Simulation summary

With PET-OMat-S (machine-learned potential), we obtain for a 2D slab of In2AlGaS3Se an E_mix (reference: In2Ga2S3Se and In2Al2S3Se sheets of the same type) of 0.663 meV/atom.